crystal; symmetry; system; method; remark; result
bond scission in cyclo[CH(SiH3)CHCHCHCH]* giving (Cp)* and SiH3* on the Si-terminated (210) facet of TiSi (cell edges b < c < a); -; -; r2SCAN+rVV10//rev-vdW-DF2; not checked against measurements; reaction energy relative to isolated adsorbed species, without coadsorbate interactions -0.62 eV
ScCu4In; F-43m; r2SCAN structure; r2SCAN+SOC + Boltzmann transport with a constant mean free path; "the same calculation in r2SCAN missed its lab check; the mean Hall coefficient's sign depends on the scattering that is assumed"; ordinary RH (295 K, B → 0) 16.7 ×10⁻¹⁰ m³/C
non-crystalline Al2O3 with 7.2 surface OH groups per square nanometer; -; "reaction Ru(tmm)(CO)3 → Ru(tmm)(CO)2* + CO (Ru(tmm)(CO)3 = tricarbonyl(trimethylenemethane)ruthenium) at a full inhibitor layer of acetylacetone (enol) (bound by Hacac + OH* → C5H7O2* + H2O; 3.6 per nm²), less one molecule per cell,, 1.11 nm² cell"; HSE06-D3(BJ)//r2SCAN+rVV10; "not checked against measurements; an unconfirmed saddle; one patch of a glass that a learned potential made; the slab has a lower form"; "TS energy relative to separated reactants 1.81 eV; reaction barrier from the adsorbed state 2.28 eV; inhibitor-induced shift in transition-state energy (inhibited minus uninhibited surface, each at its best site) 1.06 eV"
Si; Fd-3m; ordered alloy with As on 1 of 16 Si sites, neutral Si15As cell of symmetry F-43m, in shear on (111) along [11-2], other stresses relaxed; r2SCAN; -; "shortest Si–Si bond length at peak stress among bonds present in the unstrained crystal 2.33 Å; longest Si–Si bond length at peak stress (bonds as defined in the unstrained crystal) 2.42 Å; smallest silicon–arsenic separation at maximum stress between atoms that were neighbours at zero strain 2.4 Å; longest Si-As distance at maximum stress among pairs that are neighbours in the undeformed lattice 2.50 Å"
wurtzite ZnO; P63mc; indium replacing zinc (In(Zn)), charge +1, no free-carrier scattering, averaged over directions; PBEsol (partly with r2SCAN force constants) + T-matrix and Boltzmann transport; "the same calculation in r2SCAN missed its lab check on dopants that give free carriers; the defect's scattering is probably a little low"; "concentration of defects at which the phonon thermal conductivity at 300 K falls by 10% 3e+19 per cm³; concentration of defects at which the phonon thermal conductivity at 300 K falls by 50% 5.5e+20 per cm³"
low-density a-InGaZnO4 model with ρ = 5.24 g·cm⁻³; -; "In atom (bonded to 6 O; 3.39 Å from the defect) at interstitial H (charge -1; as H on metal; nearest metals In at 1.8 Å, In at 1.9 Å, Zn at 2.6 Å, Ga at 2.8 Å and In at 3.4 Å)"; r2SCAN; "not checked against measurements; a learned potential made the glass; usually not the lowest form at this charge; includes a lasting rearrangement of the glass; without the cell's charged background, about 0.2 eV higher per unit of positive charge; with the core hole its sign may differ"; "initial-state chemical shift of the In 1s binding energy from its mean in the defect-free film -0.31 eV; In 1s BE shift (initial state only, same atom, defective minus pristine) 0.08 eV"
α-cristobalite SiO2 (101) with silanol number αOH = 4.9 nm⁻² (single silanols); -; "Hf atom (in C6H19HfN4; bonded to 3 N, and to 2 O of the surface) of the adsorbed product of the step O-Hf(NEtMe)3* + N2H4 → O-Hf(NEtMe)2(NHNH2)* + HNEtMe (earlier: Hf(NEtMe)4 binds at O-H and loses NEtMe as HNEtMe), coverage 0.61 per nm²"; PBEsol ΔSCF on r2SCAN+rVV10 geometries; "not checked against measurements; the product may have lower forms; less sure for a transition metal in a compound"; Hf 4f7/2 binding energy shift relative to Hf bonded to 4 N in gas-phase Hf(NEtMe)4 0.97 eV
an isolated pair of neutral Mn and Co atoms; -; lowest electronic state found, relative to the separate atoms; scalar-relativistic PBE0; not checked against measurements; "E_int at R = 0.6 Å 563.4 eV; E_int at R = 0.7 Å 305.1 eV; E_int at R = 0.8 Å 174.8 eV; E_int at R = 0.9 Å 102.2 eV; E_int at R = 1 Å 59.46 eV; E_int at R = 1.1 Å 34.50 eV"
ZnTe; F-43m; Cd on Zn's site, neutral, 1e20 defects/cm³, 300 K, relaxation-time approximation; HSE06 (partly with r2SCAN force constants) + T-matrix and Boltzmann transport; "the same calculation in r2SCAN missed its lab check; a lower structure may have been missed; this charge state may not be the stable one"; "phonon frequency f_50 at 50% of the accumulated κph 0.92 THz; phonon mean free path at 50% cumulative thermal conductivity 420 nm"
amorphous indium gallium zinc oxide with an atomic ratio of In:Ga:Zn = 3:1:2; -; "In atom (bonded to 5 O; 3.65 Å from the defect) at interstitial H (charge -1; as a hydroxyl; nearest metals Zn at 2.3 Å, Zn at 2.5 Å, In at 2.6 Å, In at 2.6 Å and In at 2.9 Å)"; r2SCAN; "not checked against measurements; a learned potential made the glass; it may ionize in a larger cell; metals trap two of the electrons, and in HSE06 such forms are almost never as stable as charge +1; without the cell's charged background, about 0.2 eV higher per unit of positive charge; with the core hole its sign may differ"; "initial-state chemical shift of the In 1s binding energy from its mean in the defect-free film 0.42 eV; In 1s BE shift (initial state only, same atom, defective minus pristine) 0.22 eV"
bare Cu(111); -; "reaction Ru(tmm)(CO)3 → Ru(tmm)(CO)2* + CO* (Ru(tmm)(CO)3 = tricarbonyl(trimethylenemethane)ruthenium) at a full inhibitor layer of pivalic acid (bound by tBuCOOH → C5H9O2* + ½ H2; 3.4 per nm²), 1.48 nm² cell, gas at 10 Pa"; transition-state theory on r2SCAN+rVV10; "not checked against measurements; an unconfirmed saddle; the inhibitors move aside, over an unknown barrier; with estimated vibrations"; "Arrhenius activation energy for reaction from the adsorbed state (250 °C) 1.87 eV; lg(A/s⁻¹) for the forward reaction of the adsorbed reactant, T = 250 °C 13.0; log10 of the first-order rate constant for reaction of the adsorbed species, in s⁻¹, at 250 °C -5.0; log10 of the rate constant of the reverse reaction in s⁻¹ at 250 °C 3.7; log10 of the one-way (forward) rate per site in s⁻¹ at 250 °C, with no reverse reaction -15.0"
bare W(110) surface; -; "reaction HfCp(NMe2)3 → C11H22HfN3* + H* (by C-H scission; HfCp(NMe2)3 = (cyclopentadienyl)tris(dimethylamido)hafnium) at a full inhibitor layer of benzenethiol (bound by PhSH → C6H5* + S* + ½ H2; 2.0 per nm²), 1.48 nm² cell"; r2SCAN+rVV10; -; "r‡(C–H) for the reacting atoms 1.58 Å; r‡(H–W) for the reacting atoms 1.99 Å; r‡(C–W) for the reacting atoms 2.98 Å"
gaseous [Lu(NEtMe)3]2; -; -; PBE0-D3(BJ); -; "smallest Lu-N interatomic distance, central atom to ligand 2.110 Å; maximum Lu-N distance between the central atom and its ligands 2.338 Å; intrinsic atomic orbital charge on the central Lu 1.10 e; net Bader charge on the Lu center 2.06 e; through-space distance between the two central atoms 3.376 Å"
short-circuited Co(0001)/Hf0.5Zr0.5O2(111)/Co(0001) capacitor with a polar Pca2_1 film; -; 6 cation planes thick, ordered alloy, hcp Co strained to fit the film, abrupt single-domain model, polarization counted from cubic fluorite; r2SCAN+rVV10; not checked against measurements; Ez in the film (+z along the out-of-plane polarization) -0.1 MV/cm
the gas-phase dissociative ionization e⁻ + IrF3(OH) → IrF2(OH)⁺ + F + 2 e⁻; -; -; PBE0-D3(BJ)//ωB97X-D3(BJ); not checked against measurements; thermodynamic threshold energy at 0 K 13.51 eV
aqueous half-reaction [Ru(HO2)(H2O)5]³⁺ + e⁻ ⇌ [Ru(HO2)(H2O)5]²⁺; -; ligand, in any protonation state: peroxide; LC-ωPBE-D3(BJ)/SMD//B3LYP-D4 with no outer waters and a literature proton hydration energy; "the same calculation in ωB97M-V/SMD missed its lab check; the method's mean absolute error on like measurements is 0.44 V; a structure keeps a stray imaginary mode; a ligand is largely a radical, so the oxidation state is only formal"; standard redox potential (vs. SHE) 1.91 V